Compound & Case & Method & Remark & H_rel (298 K, separated reactants as zero) [kJ/mol] \\
\hline
intermediate complex in the gas-phase insertion reaction of Ti(CH3)Cl3 with SiH2 forming Ti(SiH2Cl)(CH3)Cl2 & singlet state, after bond formation but before bond cleavage & PBE0-D3(BJ)//ωB97X-D3(BJ) & not checked against measurements & -149.0 \\
reactant complex of the gas-phase protolysis MoO2Br2 + HN(CH3)2 → MoO2(N(CH3)2)Br + HBr & S = 0 & PW6B95-D3(BJ)//ωB97X-D3(BJ) & not checked against measurements & -84.0 \\
reactant complex of the gas-phase oxidative addition Ru(C2H5)Cp(CO) + NH3 → RuH(C2H5)(NH2)Cp(CO) & S = 0 & PW6B95-D3(BJ)//ωB97X-D3(BJ) & not checked against measurements & -44.9 \\
the reactant complex of the gas-phase protolysis WH2Cp2 + HCOOH → WH(HCOO)Cp2 + H2 & singlet & r2SCAN-D4//ωB97X-D3(BJ) & not checked against measurements & -40.4 \\